Simulation summary

formula	system	theory	largest ∠F–W–Si [deg]
gaseous W(SiMe3)F5	name: pentafluoro(trimethylsilyl)tungsten	ωB97X-D3(BJ)	137